First-principles data

| Crystal | Symmetry | Theory | States at Fermi level with spin-orbit coupling [per eV per atom] |
|---|---|---|---|
| HgIn$_2$Cl$_2$ | P2$_1$/m | r²SCAN+rVV10 | 0.14 |
| Ni$_6$In$_2$AlSn$_3$ | Pmm2 | DFT-r2SCAN | 0.50 |
| Ho5Ni2Sb | I4/mcm | DFT-r2SCAN | 0.76 |
| PuAm$_2$O$_6$ | P$\bar{3}$m1 | DFT-r2SCAN | 0.84 |